Computed values

Cu2Ag7 (R-3); r²SCAN+SOC (remark: doubtful); mean density of states in a window of roughly ±0.4 eV centred on E_F: 0.235 states/eV per atom
Hf2TaS4Se2 (P-3m1), Sb substituting for S (site 2 of 2), 1 in 16; LDA; mean density of states in a window of roughly ±0.4 eV centred on E_F: 0.304 states/eV per atom
orthorhombic TiYO3; PBEsol; mean density of states in a window of roughly ±0.4 eV centred on E_F: 0.391 states/eV per atom; spin polarisation of the electronic states near the Fermi level: 64.11 %; maximum local spin moment: 0.660 μ_B; vs observed: ordered moment 0.77 μB (powder, for Ti, low temperature, neutron diffraction)
Zr2Hf2N3 (P-1), S incorporated on the N sublattice (S_N) (next to 2 Hf and 4 Zr), 1 of 12 replaced; r²SCAN+D3(BJ)-ATM; mean density of states in a window of roughly ±0.4 eV centred on E_F: 0.374 states/eV per atom
TiSe2 (titanium diselenide) (P63/mmc); LDA+SOC; mean density of states in a window of roughly ±0.4 eV centred on E_F: 0.515 states/eV per atom
NiCo8B2Si4 (I-42m); SOGGA; mean density of states in a window of roughly ±0.4 eV centred on E_F: 0.847 states/eV per atom
Ti8C4N3O (R-3m), neutral O interstitial, 32-atom cell; HSE06; mean density of states in a window of roughly ±0.4 eV centred on E_F: 0.253 states/eV per atom
GaNiRu2Sc4 (R-3m), Y incorporated on the Sc sublattice (Y_Sc) (next to 3 Ga, 1 Ni, 4 Ru and 6 Sc), 1 of 16 replaced; r²SCAN+rVV10; mean density of states in a window of roughly ±0.4 eV centred on E_F: 0.494 states/eV per atom
Ir2RuNb (P4/mmm); HSE06; mean density of states in a window of roughly ±0.4 eV centred on E_F: 0.489 states/eV per atom
Cr3Si-type PtV3; BEEF-vdW; mean density of states in a window of roughly ±0.4 eV centred on E_F: 1.279 states/eV per atom
Bi2RuSc6 (P-62m), neutral H interstitial (H_i), 27-atom supercell; HSE12s; mean density of states in a window of roughly ±0.4 eV centred on E_F: 0.632 states/eV per atom
InCa6O8 (Fm-3m); LDA; mean density of states in a window of roughly ±0.4 eV centred on E_F: 0.624 states/eV per atom
MgLa2Cu4Si3 (C222); HSE06; mean density of states in a window of roughly ±0.4 eV centred on E_F: 0.355 states/eV per atom
Pd2Ge (P31m), Ni incorporated on the Ge sublattice (Ni_Ge) (site 1 of 2), 1 of 9 replaced; r2SCAN; mean density of states in a window of roughly ±0.4 eV centred on E_F: 0.363 states/eV per atom; spin polarisation of the electronic states near the Fermi level: -11.91 %; net μ_spin per cell: 1.729 μ_B; maximum local spin moment: 1.230 μ_B
SnIr (P-3m1), Ge incorporated on the Sn sublattice (Ge_Sn), 1 of 18 replaced; r²SCAN+SOC; mean density of states in a window of roughly ±0.4 eV centred on E_F: 0.423 states/eV per atom
Mo3Cu4Al4 (Cm), neutral Cu vacancy (site 1 of 4), 33-atom cell; SG4; mean density of states in a window of roughly ±0.4 eV centred on E_F: 0.568 states/eV per atom